Simulation summary

Formula  Symmetry  Case  experiment  Theory  Lattice thermal conductivity along [001] at 300 K obtained by solving the BTE with r2SCAN force constants [W m-1 K-1]
zinc-blende ZnPo  -  temperature: 300  -  r2SCAN+rVV10  10.88
CdZn2I6  Fdd2  temperature: 300  -  r2SCAN+rVV10  0.15
NaCa₂ScO₄  #65  temperature: 300, grain: 20  -  DFT-r2SCAN  12.40
ZrW₂N₄  #9  temperature: 300  -  DFT-r2SCAN  34.59
Al₂Rh₄O₉  #150  temperature: 300  -  DFT-r2SCAN  17.52
monoclinic zinc diarsenide  -  temperature: 300  -  DFT-r2SCAN  12.38
Hg₂GaTe₃I  #4  temperature: 300  -  r2SCAN+rVV10  0.60
Mg₃ZnO₄  #221  temperature: 300, grain: 20  -  DFT-r2SCAN  23.26
delafossite AuAlO₂  #166  temperature: 300  -  DFT-r2SCAN  34.56
Ag₂ZnSiTe₄  #82  temperature: 300  -  r2SCAN+rVV10  0.94
GeTe₂ (germanium ditelluride)  #122  temperature: 300  -  DFT-r2SCAN  1.90
KHg₂AlTe₄  #152  temperature: 300  -  DFT-r2SCAN  0.16
Ga₂Se₃ (gallium(III) selenide)  #12  temperature: 300  Ga2Se3 (defect zinc blende, F-43m): thermal conductivity 0.51 W/(m K) (lattice part)  r2SCAN+rVV10  1.02
GaGe₂Si₄As  #25  temperature: 300  -  DFT-r2SCAN  39.70
RbNbO₃ (rubidium niobate)  #99  temperature: 300  -  DFT-r2SCAN  2.72
HfSnO₄  #65  temperature: 300  -  DFT-r2SCAN  46.48
Sc2TiO5  Cm  temperature: 300  -  DFT-r2SCAN  8.28
SnSi  F-43m  temperature: 300  -  DFT-r2SCAN  81.52
CdAs  #61  temperature: 300  -  r2SCAN+rVV10  1.78
OsMo₂Te₄  #2  temperature: 300, grain: 20  -  r2SCAN+rVV10  7.69
CsRb5BaSi8O20  Pm  temperature: 300  -  DFT-r2SCAN  0.45
zinc-blende gallium phosphide  #216  temperature: 300, grain: 20  thermal conductivity 75.2 W/(m K) (300 K)  DFT-r2SCAN  102.25
Ra₂HgSn  #225  temperature: 300  -  DFT-r2SCAN  0.43
Be₆GeO₈  #111  temperature: 300  -  DFT-r2SCAN  56.20